According to DFT (LDA), HfZrPt12Ag2 (space group I4/mmm) (remark: doubtful: it includes the strain energy of another functional's geometry) has an enthalpy of mixing ΔH_mix from the Cmmm end members HfPt6Ag and ZrPt6Ag of -0.023 meV/atom.